Task: estimate the DFT (r2SCAN) result for Ga3Ni8Co (C2/m).
Answer: net magnetic moment 0.33 μB/atom

Task: estimate the r2SCAN0 result for HfBa4O6 (R-3c).
Answer: net magnetic moment 0.00 μB/atom

Task: estimate the DFT (PBEsol) result for Ta15C13 (Immm).
Answer: net magnetic moment 0.00 μB/atom

Q: What does DFT (r2SCAN) give for HgTeO3 (P-1)?
A: The net magnetic moment is 0.00 μB/atom.

Q: What does r2SCAN+U give for MoO3 (I-43m)?
A: The net magnetic moment is 0.00 μB/atom.

Task: estimate the DFT (r2SCAN) result for double perovskite WMgSr2O6 (I4/m).
Answer: net magnetic moment 0.00 μB/atom

Q: What does r2SCAN+U give for ReCu3Ba4O12 (I4/mmm) (remark: the magnetic order is undecided)?
A: The net magnetic moment is 0.10 μB/atom.

Task: estimate the hybrid DFT (HSE06) result for ordered Ga0.125Al0.875N (Cm).
Answer: net magnetic moment 0.00 μB/atom

Task: estimate the DFT (r2SCAN) result for Zn19Sn(CN2)20 (P1).
Answer: net magnetic moment 0.00 μB/atom

Q: What does DFT (r2SCAN) give for GaScSr2Li2N4 (P21)?
A: The net magnetic moment is 0.00 μB/atom.

Task: estimate the r2SCAN+U result for V2O5 (Cc).
Answer: net magnetic moment 0.00 μB/atom

Q: What does r2SCAN+U give for NaSr8Cu3As7O32S (P1) (remark: the magnetic order is undecided)?
A: The net magnetic moment is 0.02 μB/atom.

Task: estimate the DFT (r2SCAN) result for Hf35Al12N25 (C2/m).
Answer: net magnetic moment 0.00 μB/atom

Task: estimate the DFT (r2SCAN) result for In2CaAs2 (R-3m).
Answer: net magnetic moment 0.00 μB/atom

Task: estimate the DFT (r2SCAN) result for CoFeSi2 (Fm-3m).
Answer: net magnetic moment 0.30 μB/atom

Q: What does DFT (r2SCAN) give for LiGeBO4 (I-4)?
A: The net magnetic moment is 0.00 μB/atom.

Task: estimate the DFT (r2SCAN) result for Pd3SbS5 (P212121).
Answer: net magnetic moment 0.00 μB/atom

Task: estimate the DFT (r2SCAN) result for Hf6Sc9RbCs2N18 (P-31m).
Answer: net magnetic moment 0.00 μB/atom

Task: estimate the DFT (r2SCAN) result for PbW12V (I4/mmm).
Answer: net magnetic moment 0.00 μB/atom

Task: estimate the r2SCAN+rVV10 result for Hf4CsON5 (R-3m).
Answer: net magnetic moment 0.00 μB/atom

Task: estimate the DFT (r2SCAN) result for LuNiAl4 (Cmcm).
Answer: net magnetic moment 0.00 μB/atom

Q: What does DFT (r2SCAN) give for Cr2Ni5O8 (P-3)?
A: The net magnetic moment is 0.00 μB/atom.

Task: estimate the hybrid DFT (HSE06) result for La4Fe2GaAlO12 (R32).
Answer: net magnetic moment 0.00 μB/atom

Task: estimate the DFT (r2SCAN) result for Ti4NbN5 (I4/mmm).
Answer: net magnetic moment 0.00 μB/atom

Q: What does HSE06+D3 give for GaCdPS (R3m)?
A: The net magnetic moment is 0.00 μB/atom.

Q: What does DFT (r2SCAN) give for NiB144O23 (P3m1)?
A: The net magnetic moment is 0.00 μB/atom.

Q: What does DFT (r2SCAN) give for Ti4Cu3NaO12 (P-1) (remark: the magnetic order is undecided)?
A: The net magnetic moment is 0.20 μB/atom.

Task: estimate the DFT (r2SCAN) result for Ba4Be4Ge19 (I-43m).
Answer: net magnetic moment 0.00 μB/atom

Q: What does DFT (r2SCAN) give for Mg14Rh6IrCu21 (P1)?
A: The net magnetic moment is 0.00 μB/atom.

Task: estimate the r2SCAN+rVV10 result for AlZn2CuSe4 (I-42m).
Answer: net magnetic moment 0.00 μB/atom

Task: estimate the r2SCAN+rVV10 result for PtRbCs5Te2 (Pnma).
Answer: net magnetic moment 0.00 μB/atom

Task: estimate the r2SCAN+rVV10 result for In5Pd3RbCs2 (P-3m1).
Answer: net magnetic moment 0.00 μB/atom